rhombohedral NaLaTe₂ (R3̄m) was studied in PBEsol+D3(BJ), where its electron band mass equals 0.40 mₑ.
Within HSE, tetragonal CsRbCa₂P₂ (P4mm) is found to have an electron band mass of 0.27 mₑ.
Within TASK, monoclinic K₂Na₂SnO₄ (C2/m) is found to have an electron band mass of 0.50 mₑ.
InAl3As2SbP (Pm) was studied in GGA-PBEsol, where its electron band mass equals 0.11 mₑ.